Computed values

compound; symmetry; case; theory; remark; result
IGZO; #160; manganese-for-indium substitution (MnIn); DD-RSH-CAM; this charge state isn't settled; "Mn–O nearest-neighbour bond length for charge -1 2.22 angstrom; off-center distance of the Mn dopant, charge state -1 0.01 angstrom"
B-tantalum(V) oxide; -; manganese-for-tantalum substitution (MnTa); r2SCAN; -; "Mn–O nearest-neighbour bond length for charge +2 1.62 angstrom; off-center distance of the Mn dopant, charge state +2 0.07 angstrom; Mn–O nearest-neighbour bond length for charge +1 1.75 angstrom; off-center distance of the Mn dopant, charge state +1 0.22 angstrom; Mn–O nearest-neighbour bond length for charge 0 1.76 angstrom; off-center distance of the Mn dopant, charge state 0 0.16 angstrom"
rutile (titanium(IV) oxide); -; manganese-for-titanium substitution (MnTi); HSE06; this charge state isn't settled; "Mn–O nearest-neighbour bond length for charge -1 1.94 angstrom; off-center distance of the Mn dopant, charge state -1 0.00 angstrom; Mn–O nearest-neighbour bond length for charge -2 2.08 angstrom; off-center distance of the Mn dopant, charge state -2 0.00 angstrom; Mn–O nearest-neighbour bond length for charge -3 2.08 angstrom; off-center distance of the Mn dopant, charge state -3 0.00 angstrom"
rock salt magnesium monoxide; -; manganese at an interstitial site (Mn_i); DD-RSH-CAM; -; "Mn–O nearest-neighbour bond length for charge +3 1.84 angstrom; Mn–O nearest-neighbour bond length for charge +2 1.84 angstrom; Mn–O nearest-neighbour bond length for charge +1 1.84 angstrom; Mn–O nearest-neighbour bond length for charge 0 1.84 angstrom"
monoclinic zirconium oxide; -; manganese at an interstitial site (Mn_i); HSE06; -; "Mn–O nearest-neighbour bond length for charge +5 1.81 angstrom; Mn–O nearest-neighbour bond length for charge +4 1.81 angstrom; Mn–O nearest-neighbour bond length for charge +3 1.84 angstrom; Mn–O nearest-neighbour bond length for charge +2 1.89 angstrom; Mn–O nearest-neighbour bond length for charge +1 2.03 angstrom; Mn–O nearest-neighbour bond length for charge 0 2.04 angstrom"
Si2ON2; Cmc21; interstitial Mn; DD-RSH-CAM; -; "Mn–O nearest-neighbour bond length for charge +2 2.22 angstrom; Mn–O nearest-neighbour bond length for charge +1 2.21 angstrom; Mn–O nearest-neighbour bond length for charge 0 2.28 angstrom; Mn–O nearest-neighbour bond length for charge -1 2.35 angstrom; Mn–N nearest-neighbour bond length for charge -3 2.14 angstrom"
o-hafnium dioxide; #29; manganese-for-hafnium substitution (MnHf); DD-RSH-CAM; this charge state isn't settled; "Mn–O nearest-neighbour bond length for charge -1 1.92 angstrom; off-center distance of the Mn dopant, charge state -1 0.23 angstrom; Mn–O nearest-neighbour bond length for charge -2 2.08 angstrom; off-center distance of the Mn dopant, charge state -2 0.11 angstrom; Mn–O nearest-neighbour bond length for charge -3 2.11 angstrom; off-center distance of the Mn dopant, charge state -3 0.15 angstrom"